Relaxed structures from a DFT study of an O vacancy near the interface of amorphous SiO2 on β-Ga2O3(-201)

They can include metastable forms and reference structures, such as a clean host or a free molecule. Learned potentials proposed many of the starting structures, and made any amorphous part.

A periodic cell (Ga60O155Si33, charge +2), relaxed in r2SCAN:
248
Lattice="10.5862 0 0 0.3246 10.5813 0 0 0 27.0751" pbc="T T T"
Ga 4.119 6.846 0.3
Ga 8.013 0.607 0.368
Ga 10.286 2.902 0.633
Ga 1.776 4.78 0.684
O 9.799 1.122 0.846
O 3.528 5.185 0.868
O 5.841 7.189 0.908
O 8.073 9.412 0.912
O 1.445 3.048 1.131
O 8.98 6.536 1.058
O 2.082 0.339 1.223
Ga 6.397 8.855 1.305
O 10.779 8.886 1.278
O 6.973 1.651 1.429
O 3.063 8.012 1.394
O 4.138 2.402 1.484
O 6.319 4.498 1.472
O 5.161 10.13 1.526
O 9.108 3.859 1.609
O 0.866 5.979 1.721
Ga 4.578 4.113 2.217
Ga 0.175 0.098 2.273
Ga 5.34 1.232 2.332
Ga 7.465 3.254 2.306
Ga 6.609 6.128 2.334
Ga 9.053 8.481 2.284
Ga 2.496 2.116 2.404
Ga 1.501 7.567 2.422
Ga 3.545 9.627 2.402
Ga 9.718 5.476 2.535
O 7.218 8.019 2.989
O 0.811 1.54 3.327
O 1.731 9.334 3.333
O 9.551 10.073 3.279
O 3.004 3.694 3.423
O 5.107 5.701 3.409
O 10.061 7.305 3.43
O 3.508 0.763 3.457
O 5.805 2.894 3.463
O 7.982 5.34 3.464
O 6.37 0.134 3.667
O 8.534 2.312 3.696
O 4.541 8.578 3.705
O 0.138 4.421 3.781
O 2.327 6.581 3.826
Ga 8.051 0.624 4.162
Ga 10.246 2.708 4.181
Ga 1.865 4.85 4.221
Ga 4.065 6.9 4.259
Ga 6.211 9.066 4.253
Ga 1.579 9.442 5.21
Ga 3.449 0.96 5.285
Ga 5.622 3.106 5.257
Ga 7.81 5.244 5.292
Ga 9.977 7.336 5.284
O 5.112 1.447 5.913
O 7.295 3.59 5.909
O 1.05 7.813 5.905
O 3.234 9.882 5.884
O 0.08 0.054 6.004
O 9.479 5.689 5.951
O 8.773 8.522 6.031
O 7.908 0.73 6.062
O 2.299 2.164 6.088
O 10.118 2.839 6.076
O 4.477 4.294 6.08
O 1.713 4.953 6.109
O 6.63 6.437 6.054
O 3.892 7.069 6.123
O 6.052 9.19 6.096
Ga 0.721 1.585 7.031
Ga 9.432 10.059 7.019
Ga 6.137 0.38 7.112
Ga 8.332 2.478 7.058
Ga 2.928 3.714 7.079
Ga 10.55 4.569 7.103
Ga 5.095 5.817 7.087
Ga 2.126 6.703 7.086
Ga 7.242 7.948 7.099
Ga 4.274 8.828 7.109
O 9.525 1.233 8.069
O 3.328 5.459 8.128
O 5.502 7.587 8.119
O 7.645 9.699 8.111
O 4.89 10.383 8.146
O 6.821 1.886 8.211
O 1.144 3.341 8.152
O 8.997 3.951 8.205
O 0.591 6.101 8.168
O 2.74 8.228 8.153
O 1.682 0.536 8.321
O 10.429 9.006 8.308
O 3.944 2.689 8.37
O 6.117 4.767 8.361
O 8.262 6.867 8.368
Ga 3.371 1.019 8.843
Ga 9.98 7.306 8.808
Ga 1.554 9.424 8.849
Ga 5.635 3.09 8.949
Ga 7.816 5.165 8.887
Ga 9.372 1.383 9.878
Ga 1.004 3.462 10.001
Ga 3.211 5.57 9.962
Ga 5.369 7.694 9.952
Ga 7.48 9.864 9.953
O 4.887 6.028 10.539
O 7.049 8.165 10.536
O 9.179 10.315 10.481
O 0.4 1.842 10.619
O 2.665 3.945 10.63
O 3.13 1.215 10.69
O 9.891 7.364 10.7
O 1.406 9.488 10.715
O 5.61 3.256 10.83
O 7.698 5.234 10.796
O 2.158 6.828 10.819
O 4.32 8.925 10.783
O 6.02 0.372 10.883
O 10.425 4.64 10.908
O 8.312 2.328 11.242
Ga 8.107 7.079 11.593
Ga 10.312 9.211 11.583
Ga 4.275 0.05 11.669
Ga 0.604 6.216 11.665
Ga 5.807 4.929 11.795
Ga 2.785 8.408 11.798
Ga 1.508 0.747 11.894
Ga 8.856 4.174 11.919
Ga 6.432 1.896 12.007
Ga 3.569 2.895 12.015
O 8.822 8.669 12.592
O 10.425 0.205 12.681
O 6.491 6.454 12.71
O 3.053 10.077 12.675
Ga 9.152 1.467 12.803
O 4.749 1.586 12.759
O 0.8 7.865 12.831
O 1.965 2.348 12.911
O 4.249 4.488 12.862
O 9.007 5.957 12.948
O 1.472 5.19 13.021
O 3.778 7.364 13.138
O 6.931 3.639 13.179
O 9.701 3.146 13.303
O 7.541 0.713 13.365
Ga 3.122 5.725 13.643
Ga 0.862 3.565 13.723
Ga 5.499 7.393 13.893
Ga 8.194 9.603 13.995
Si 8.363 6.565 14.372
Si 0.541 7.87 14.448
O 7.327 7.977 14.51
Si 6.915 3.836 14.832
O 0.784 9.386 14.911
O 9.686 7.305 15.002
O 7.681 5.286 15.123
O 1.61 6.86 15.1
O 0.672 4.2 15.426
O 7.611 2.518 15.51
O 5.431 3.912 15.513
O 4.892 7.084 15.529
O 8.987 0.12 15.588
O 3.093 5.134 15.639
Si 1.455 5.477 15.974
Si 0.349 10.377 16.1
O 0.892 1.162 16.238
O 3.089 2.743 16.33
Si 7.948 1.209 16.394
Si 4.083 4.016 16.398
O 3.833 9.252 16.837
O 6.679 0.348 16.901
Si 4.816 7.942 16.869
Si 1.957 1.979 17.22
O 6.326 8.449 17.223
O 0.894 5.908 17.391
O 0.426 9.485 17.418
O 8.864 1.605 17.645
O 4.347 4.465 17.93
O 2.844 0.964 18.069
O 8.104 4.037 18.149
O 4.17 7.048 18.054
Si 6.634 9.794 18.064
O 1.217 2.949 18.281
Si 3.684 10.052 18.263
O 9.042 6.372 18.64
O 6.394 5.959 18.712
Si 8.432 2.616 18.841
Si 4.793 5.777 18.828
Si 10.66 6.226 18.762
O 5.221 10.126 18.83
Si 0.895 9.159 18.949
O 7.895 9.559 19.049
Si 7.839 5.363 19.058
O 2.485 9.384 19.136
O 0.632 7.618 19.307
O 7.058 2.091 19.523
Si 0.566 3.398 19.718
O 0.409 5.004 19.739
O 9.692 2.7 19.833
O 10.464 10.085 19.807
O 4.272 5.788 20.345
Si 8.935 9.773 20.298
O 7.833 4.912 20.604
O 1.395 3.033 21.024
Si 6.903 1.516 21.053
O 8.065 0.419 21.164
O 5.446 0.853 21.246
O 9.063 8.517 21.306
O 3.279 10.259 21.706
Si 7.265 4.322 22.017
Si 4.358 5.543 21.97
O 7.291 2.707 22.058
Si 4.102 0.789 22.15
O 3.513 2.274 22.161
O 5.706 4.686 22.198
Si 2.304 3.308 22.336
O 2.988 4.77 22.367
O 0.861 8.766 22.511
Si 9.805 8.623 22.762
Si 2.14 9.75 22.814
O 4.492 6.852 22.916
O 8.256 4.9 23.141
O 1.164 0.554 23.301
O 9.26 9.968 23.501
O 9.316 7.31 23.569
O 4.537 0.484 23.673
O 1.422 3.069 23.695
O 3.046 9.164 24.013
Si 8.255 6.192 24.118
O 6.72 6.618 24.236
Si 0.892 1.697 24.386
Si 5.21 7.16 24.376
Si 4.387 9.871 24.636
O 9.899 1.583 24.733
O 5.513 8.741 24.651
Si 8.976 0.222 24.884
O 8.704 5.771 25.599
O 4.276 6.65 25.581
O 7.658 0.703 25.658
O 1.645 1.419 25.813
O 9.918 9.696 25.921
O 4.071 10.464 26.113
O 0.225 7.221 26.309
O 1.801 9.363 26.339
Si 2.251 0.164 26.659
O 10.717 4.636 26.719
Si 0.367 8.773 26.694
Si 9.774 6.033 26.753

A periodic cell (Ga60O155Si33, charge +2), relaxed in HSE06:
248
Lattice="10.5862 0 0 0.3246 10.5813 0 0 0 27.0751" pbc="T T T"
Ga 4.148 6.858 0.312
Ga 8.035 0.62 0.369
Ga 10.308 2.922 0.651
Ga 1.793 4.8 0.689
O 9.815 1.146 0.851
O 3.545 5.203 0.873
O 5.863 7.207 0.931
O 8.093 9.434 0.935
O 1.472 3.064 1.122
O 8.997 6.539 1.065
O 2.098 0.345 1.219
Ga 6.422 8.87 1.32
O 10.795 8.897 1.29
O 6.999 1.667 1.433
O 3.093 8.029 1.403
O 4.165 2.421 1.496
O 6.343 4.514 1.491
O 5.189 10.145 1.542
O 9.136 3.873 1.635
O 0.889 6.001 1.726
Ga 4.6 4.131 2.22
Ga 0.198 0.119 2.272
Ga 5.366 1.251 2.331
Ga 7.486 3.266 2.307
Ga 6.632 6.144 2.348
Ga 9.075 8.512 2.307
Ga 2.52 2.139 2.403
Ga 1.532 7.586 2.421
Ga 3.568 9.647 2.404
Ga 9.741 5.501 2.542
O 7.239 8.048 3.003
O 0.828 1.57 3.311
O 1.755 9.352 3.335
O 9.576 10.103 3.285
O 3.023 3.72 3.414
O 5.128 5.725 3.414
O 10.078 7.329 3.439
O 3.522 0.783 3.458
O 5.83 2.911 3.471
O 8.007 5.376 3.477
O 6.397 0.157 3.675
O 8.558 2.333 3.706
O 4.565 8.6 3.713
O 0.168 4.446 3.788
O 2.356 6.6 3.828
Ga 8.074 0.648 4.166
Ga 10.27 2.734 4.174
Ga 1.894 4.872 4.224
Ga 4.089 6.924 4.263
Ga 6.23 9.095 4.258
Ga 1.619 9.453 5.212
Ga 3.489 0.971 5.285
Ga 5.661 3.117 5.265
Ga 7.848 5.263 5.301
Ga 10.017 7.352 5.29
O 5.15 1.457 5.911
O 7.333 3.607 5.909
O 1.092 7.827 5.903
O 3.274 9.895 5.882
O 0.123 0.068 6.003
O 9.518 5.707 5.952
O 7.946 0.742 6.067
O 2.348 2.174 6.097
O 10.162 2.856 6.072
O 4.521 4.303 6.097
O 1.769 4.969 6.114
O 6.676 6.444 6.088
O 3.935 7.08 6.131
O 8.819 8.532 6.055
O 6.092 9.199 6.103
Ga 0.762 1.599 7.017
Ga 9.474 10.082 7.014
Ga 6.173 0.398 7.125
Ga 8.367 2.497 7.059
Ga 2.973 3.727 7.085
Ga 10.594 4.584 7.097
Ga 5.131 5.829 7.096
Ga 2.175 6.718 7.095
Ga 7.279 7.97 7.109
Ga 4.312 8.845 7.116
O 9.564 1.259 8.062
O 1.195 3.363 8.144
O 0.632 6.122 8.141
O 5.538 7.604 8.138
O 2.773 8.253 8.146
O 7.674 9.718 8.127
O 4.919 10.403 8.138
O 6.851 1.912 8.2
O 9.03 3.98 8.189
O 3.386 5.486 8.163
O 1.717 0.554 8.315
O 10.473 9.034 8.299
O 3.987 2.704 8.377
O 6.142 4.783 8.38
O 8.3 6.892 8.385
Ga 3.404 1.036 8.835
Ga 10.031 7.33 8.766
Ga 1.592 9.446 8.85
Ga 7.843 5.184 8.868
Ga 5.674 3.103 8.97
Ga 9.437 1.401 9.87
Ga 1.093 3.474 9.989
Ga 3.325 5.578 10.006
Ga 5.434 7.703 9.967
Ga 7.537 9.881 9.972
O 9.239 10.338 10.476
O 0.462 1.867 10.605
O 2.745 3.954 10.637
O 4.989 6.056 10.639
O 7.102 8.176 10.57
O 3.167 1.211 10.677
O 9.982 7.385 10.654
O 1.459 9.486 10.713
O 5.668 3.272 10.844
O 7.733 5.262 10.782
O 2.252 6.833 10.847
O 4.39 8.927 10.807
O 6.068 0.386 10.888
O 10.52 4.675 10.861
O 8.376 2.367 11.204
Ga 8.264 7.094 11.493
Ga 10.371 9.238 11.597
Ga 4.317 0.069 11.655
Ga 0.684 6.233 11.666
Ga 8.963 4.195 11.838
Ga 2.844 8.427 11.797
Ga 1.565 0.77 11.893
Ga 5.906 4.915 11.878
Ga 6.468 1.908 12.024
Ga 3.618 2.923 12.045
O 8.851 8.69 12.564
O 10.478 0.24 12.658
O 4.775 1.591 12.748
O 3.099 10.09 12.667
Ga 9.197 1.495 12.766
O 0.78 7.854 12.824
O 2.009 2.368 12.907
O 4.293 4.519 12.876
O 9.046 5.926 12.852
O 1.527 5.194 13.028
O 6.649 6.414 12.965
O 9.744 3.169 13.248
O 6.889 3.606 13.194
O 3.815 7.376 13.162
O 7.592 0.75 13.31
Ga 0.891 3.574 13.716
Ga 3.16 5.733 13.679
Ga 5.48 7.488 13.963
Ga 8.182 9.634 13.954
Si 8.137 6.538 14.167
Si 0.37 7.833 14.419
O 7.201 8.145 14.478
Si 6.859 3.83 14.845
O 9.476 7.301 14.854
O 0.623 9.351 14.893
O 7.643 5.264 15.088
O 1.433 6.849 15.116
O 0.651 4.159 15.419
O 7.532 2.506 15.53
O 5.368 3.917 15.518
O 8.918 0.139 15.6
O 3.033 5.168 15.636
O 4.867 7.06 15.578
Si 1.374 5.464 15.967
Si 10.86 10.363 16.093
O 0.85 1.131 16.229
O 3.019 2.777 16.327
Si 7.89 1.212 16.423
Si 4.024 4.039 16.403
O 3.803 9.225 16.849
Si 4.791 7.924 16.911
O 6.634 0.35 16.951
Si 1.91 1.966 17.204
O 6.293 8.442 17.262
O 0.828 5.849 17.398
O 0.371 9.477 17.409
O 8.819 1.614 17.658
O 4.298 4.48 17.931
O 2.837 0.961 18.015
O 4.148 7.052 18.11
Si 6.587 9.789 18.098
O 8.071 4.03 18.188
O 1.174 2.905 18.293
Si 3.643 10.047 18.257
O 6.362 5.937 18.746
O 9.011 6.358 18.691
Si 10.626 6.203 18.773
O 5.168 10.117 18.849
Si 8.403 2.61 18.868
Si 4.763 5.765 18.856
Si 0.847 9.147 18.933
Si 7.808 5.35 19.097
O 2.427 9.414 19.126
O 7.833 9.55 19.097
O 0.62 7.6 19.28
O 7.042 2.078 19.563
Si 0.54 3.381 19.726
O 0.391 4.986 19.749
O 10.412 10.054 19.799
O 9.668 2.689 19.85
Si 8.896 9.753 20.322
O 4.253 5.75 20.373
O 7.801 4.897 20.641
O 1.372 3.029 21.031
Si 6.892 1.498 21.087
O 8.053 0.401 21.199
O 5.441 0.827 21.273
O 9.045 8.5 21.328
O 3.276 10.228 21.713
Si 4.347 5.516 21.995
O 3.491 2.253 22.129
O 7.274 2.686 22.093
Si 7.246 4.299 22.051
Si 4.084 0.772 22.152
O 5.689 4.659 22.235
Si 2.291 3.29 22.334
O 2.977 4.747 22.392
O 0.855 8.746 22.515
Si 9.803 8.598 22.772
Si 2.134 9.727 22.815
O 4.489 6.828 22.931
O 8.241 4.874 23.171
O 1.161 0.534 23.292
O 9.261 9.932 23.526
O 9.326 7.277 23.57
O 4.494 0.495 23.686
O 1.421 3.044 23.696
O 3.034 9.15 24.021
Si 8.258 6.177 24.13
O 6.731 6.626 24.244
Si 0.894 1.672 24.379
Si 5.22 7.16 24.374
O 5.512 8.746 24.614
Si 4.375 9.861 24.631
O 9.905 1.562 24.725
Si 8.979 0.21 24.89
O 8.708 5.767 25.613
O 4.305 6.669 25.596
O 7.668 0.704 25.663
O 1.653 1.395 25.801
O 9.922 9.709 25.949
O 4.074 10.436 26.118
O 10.806 7.231 26.315
O 1.803 9.354 26.351
Si 2.257 0.152 26.659
O 0.142 4.65 26.734
Si 0.368 8.776 26.708
Si 9.78 6.038 26.762

A periodic cell (Ga60O155Si33, charge +1, net moment 1 μB), relaxed in HSE06:
248
Lattice="10.5862 0 0 0.3246 10.5813 0 0 0 27.0751" pbc="T T T"
Ga 4.104 6.843 0.302
Ga 7.995 0.605 0.367
Ga 10.258 2.909 0.653
Ga 1.752 4.779 0.69
O 9.774 1.13 0.849
O 3.503 5.182 0.848
O 5.817 7.187 0.922
O 8.047 9.414 0.91
O 1.421 3.045 1.122
O 8.97 6.549 1.061
O 2.067 0.335 1.222
Ga 6.378 8.85 1.321
O 10.761 8.897 1.277
O 6.943 1.647 1.416
O 3.04 8.008 1.393
O 4.114 2.394 1.49
O 6.289 4.49 1.479
O 5.14 10.12 1.542
O 9.07 3.87 1.602
O 0.835 5.985 1.71
Ga 4.55 4.105 2.215
Ga 0.145 0.095 2.277
Ga 5.317 1.227 2.333
Ga 7.435 3.243 2.3
Ga 6.574 6.119 2.344
Ga 9.031 8.477 2.282
Ga 2.47 2.11 2.404
Ga 1.484 7.561 2.423
Ga 3.52 9.622 2.412
Ga 9.686 5.479 2.541
O 7.193 8.022 2.985
O 0.779 1.54 3.312
O 1.703 9.324 3.335
O 9.521 10.071 3.269
O 2.969 3.696 3.401
O 5.068 5.696 3.396
O 10.028 7.301 3.428
O 3.473 0.757 3.461
O 5.779 2.883 3.462
O 7.95 5.344 3.464
O 6.354 0.123 3.658
O 8.517 2.294 3.675
O 4.522 8.561 3.695
O 10.703 4.401 3.757
O 2.306 6.559 3.808
Ga 8.027 0.617 4.168
Ga 10.218 2.698 4.189
Ga 1.834 4.838 4.223
Ga 4.035 6.891 4.261
Ga 6.183 9.064 4.253
Ga 1.544 9.422 5.22
Ga 3.414 0.939 5.294
Ga 5.596 3.081 5.263
Ga 7.78 5.221 5.296
Ga 9.942 7.319 5.286
O 5.086 1.417 5.89
O 7.276 3.558 5.886
O 9.459 5.658 5.917
O 1.024 7.783 5.878
O 3.209 9.851 5.863
O 0.049 0.031 6.013
O 6.595 6.409 6.046
O 8.739 8.503 6.022
O 7.887 0.711 6.058
O 2.266 2.137 6.097
O 10.091 2.81 6.073
O 4.447 4.262 6.082
O 1.682 4.922 6.1
O 3.856 7.038 6.114
O 6.023 9.165 6.086
Ga 9.397 10.037 7.029
Ga 6.1 0.358 7.112
Ga 0.684 1.563 7.053
Ga 8.298 2.454 7.074
Ga 2.893 3.689 7.087
Ga 10.512 4.545 7.104
Ga 5.059 5.792 7.088
Ga 2.088 6.677 7.084
Ga 7.208 7.921 7.094
Ga 4.236 8.803 7.11
O 9.484 1.215 8.093
O 3.28 5.428 8.121
O 0.547 6.081 8.137
O 5.454 7.557 8.098
O 2.692 8.208 8.127
O 7.607 9.675 8.091
O 4.849 10.365 8.118
O 6.77 1.87 8.183
O 1.103 3.316 8.154
O 8.956 3.943 8.171
O 1.661 0.493 8.308
O 6.094 4.735 8.339
O 8.244 6.826 8.326
O 10.402 8.963 8.28
O 3.916 2.654 8.363
Ga 9.946 7.276 8.82
Ga 3.339 0.988 8.854
Ga 7.784 5.142 8.893
Ga 1.511 9.393 8.86
Ga 5.599 3.072 8.952
Ga 9.348 1.319 9.929
Ga 5.306 7.64 9.943
Ga 7.45 9.787 9.941
Ga 0.962 3.413 10.016
Ga 3.143 5.523 9.964
O 7.008 8.077 10.446
O 9.151 10.234 10.44
O 4.831 5.962 10.489
O 0.403 1.771 10.589
O 2.633 3.884 10.616
O 3.115 1.162 10.688
O 9.851 7.296 10.691
O 4.256 8.887 10.734
O 1.344 9.423 10.71
O 5.621 3.217 10.821
O 7.682 5.173 10.783
O 2.081 6.771 10.808
O 6.006 0.286 10.903
O 10.387 4.565 10.937
O 8.312 2.256 11.282
Ga 8.03 6.997 11.585
Ga 10.238 9.151 11.615
Ga 0.533 6.168 11.69
Ga 4.571 10.57 11.685
Ga 5.75 4.897 11.793
Ga 2.733 8.363 11.767
Ga 1.462 0.7 11.897
Ga 6.419 1.85 12.002
Ga 3.522 2.843 12.026
Ga 8.804 4.099 11.957
O 8.662 8.606 12.494
O 6.407 6.44 12.634
O 3.008 10.033 12.649
O 10.378 0.151 12.652
O 4.721 1.552 12.73
O 4.204 4.437 12.843
O 0.718 7.858 12.838
O 1.922 2.304 12.909
O 8.989 5.91 12.94
Ga 9.105 1.376 12.95
O 1.449 5.152 13.018
O 3.733 7.316 13.056
O 6.946 3.634 13.173
O 7.443 0.695 13.346
O 9.689 3.074 13.338
Ga 7.442 9.461 13.51
Ga 3.106 5.709 13.622
Ga 0.841 3.536 13.736
Ga 5.479 7.523 13.8
Si 8.425 6.52 14.402
O 7.361 7.802 14.543
Si 0.55 7.881 14.47
Si 6.964 3.827 14.829
O 9.758 7.219 15.025
O 0.852 9.375 14.955
O 7.784 5.216 15.138
O 1.653 6.85 15.054
O 0.739 4.189 15.438
O 4.829 7.243 15.449
O 7.632 2.515 15.511
O 5.481 3.961 15.499
O 9.249 0.392 15.625
O 3.139 5.156 15.646
Si 1.497 5.489 15.956
Si 0.476 10.44 16.111
O 1.14 1.138 16.3
Si 8.091 1.254 16.41
O 3.209 2.798 16.427
Si 4.167 4.088 16.418
Si 4.852 8.037 16.818
O 6.847 0.342 16.907
O 3.904 9.371 16.86
O 6.379 8.484 17.17
Si 2.105 2.002 17.307
O 0.931 5.936 17.367
O 0.499 9.551 17.442
O 8.889 1.73 17.714
O 4.477 4.577 17.929
O 4.239 7.139 18.028
Si 6.744 9.797 18.032
O 3.025 1.061 18.21
O 8.068 4.136 18.193
O 1.281 2.941 18.337
Si 3.8 10.117 18.31
O 9.131 6.412 18.706
Si 4.863 5.896 18.833
O 6.461 6.119 18.819
Si 10.75 6.268 18.761
O 5.351 10.131 18.844
Si 8.427 2.725 18.881
Si 0.983 9.207 18.948
O 7.984 9.534 19.04
Si 7.887 5.457 19.116
O 2.568 9.455 19.149
O 0.745 7.656 19.287
O 7.066 2.181 19.575
Si 0.608 3.445 19.736
O 0.538 5.056 19.735
O 10.54 10.094 19.839
O 9.701 2.836 19.859
O 4.295 5.868 20.34
Si 8.998 9.795 20.288
O 7.886 4.967 20.652
O 8.108 0.451 21.13
Si 6.941 1.548 21.074
O 1.39 3.062 21.067
O 5.496 0.87 21.304
O 9.102 8.551 21.315
O 3.322 10.273 21.733
Si 7.293 4.348 22.034
Si 4.386 5.578 21.952
O 7.324 2.732 22.095
Si 4.133 0.814 22.175
O 3.535 2.292 22.153
O 5.731 4.716 22.177
Si 2.334 3.332 22.345
O 3.027 4.789 22.354
O 0.888 8.788 22.536
Si 9.83 8.649 22.769
Si 2.165 9.775 22.82
O 4.512 6.871 22.919
O 8.264 4.919 23.178
O 1.19 0.585 23.286
O 9.286 9.993 23.506
O 9.329 7.337 23.572
O 4.53 0.527 23.712
O 1.474 3.088 23.72
O 3.054 9.192 24.03
Si 8.268 6.225 24.129
O 6.736 6.657 24.241
Si 0.926 1.713 24.386
Si 5.223 7.185 24.375
O 5.521 8.768 24.638
Si 4.394 9.893 24.649
O 9.936 1.595 24.738
Si 9 0.245 24.887
O 8.706 5.81 25.611
O 4.296 6.68 25.581
O 7.683 0.735 25.651
O 1.675 1.413 25.806
O 9.916 9.71 25.926
O 4.077 10.451 26.136
O 0.223 7.234 26.319
O 1.793 9.37 26.339
Si 2.254 0.161 26.666
O 10.696 4.644 26.725
Si 0.36 8.784 26.7
Si 9.775 6.049 26.77
